First-principles data

| crystal | case | method | remark | result |
|---|---|---|---|---|
| adsorbed TMA on clean tungsten (110) | molecularly adsorbed at 0.88 per nm² | RPA@PBEsol//r²SCAN+rVV10 | not checked against measurements; the RPA's k-mesh may be too coarse; counts from the monomer, though the vapour can be largely dimers; at best metastable, as a reacted form is lower in r2SCAN+rVV10 | energy of adsorption, negative when adsorption is favorable -1.62 eV |
| tricarbonyl(1,3-cyclohexadiene)ruthenium adsorbed on bare monoclinic WO3(001) | molecularly adsorbed at 0.92 per nm² | HSE06-D3//r²SCAN+rVV10 | not checked against measurements | energy of adsorption, negative when adsorption is favorable -0.97 eV |
| C2H5-precovered Rh(111) (5.1 C2H5 per nm²) with adsorbed RhCl(PF3)2 | supercell area of 1.57 nm² | optB88-vdW//rev-vdW-DF2 | the same calculation in rev-vdW-DF2 missed its lab check on clean surfaces | Ead (negative = bound) -1.94 eV |
| GaMe3 adsorbed on bare rutile TiO2(110) | molecularly adsorbed at 0.87 per nm² | RPBE-D3//r²SCAN+rVV10 | not checked against measurements; depends on the slab's thickness; at best metastable, as a reacted form is lower in r2SCAN+rVV10 | energy of adsorption, negative when adsorption is favorable -0.66 eV |
| NH3 on AlN(10-10) with NH2 on all top Al sites and H on all top N sites, one per site | molecularly adsorbed at 1.08 per nm² | HSE06-D3//r²SCAN+rVV10 | not checked against measurements | energy of adsorption, negative when adsorption is favorable -0.36 eV |
| CF3COOH on a (2×2)-O overlayer at hcp hollows on Ru(0001), θ_O = 1/4 ML | molecularly adsorbed at 0.99 per nm² | vdW-DF2 | not checked against measurements | energy of adsorption, negative when adsorption is favorable -0.91 eV |
| borazine adsorbed on α-cristobalite SiO2(101) with 4.9 single silanols per nm² | coverage 0.61 per nm², intact | RPBE-D3//r²SCAN+rVV10 | the same calculation in r2SCAN+rVV10 missed its lab check | energy of adsorption, negative when adsorption is favorable -0.50 eV |
| SiH3OCH(CH2N(CH3)2)(CH3) adsorbed on Ni/Si-terminated NiSi(111) | - | optB88-vdW//rev-vdW-DF2 | the same calculation in rev-vdW-DF2 missed its lab check; some starts fell apart, so it may be short-lived | Ead (negative = bound) -1.23 eV; formation energy relative to CH4(g), NH3(g), H2O(g), SiH4(g) and H2(g) 2.50 eV |